Task: estimate the r2SCAN result for monoclinic Ba2PtZn2 (space group C2/m).
Answer: plasma frequency 2.77 eV, rms Fermi velocity 4.02 ×10⁵ m/s, resistivity times mean free path 27.8 ×10⁻¹⁶ Ω m², lowest plasma frequency 2.47 eV, highest plasma frequency 3.13 eV and resistivity times mean free path along best axis 22.9 ×10⁻¹⁶ Ω m²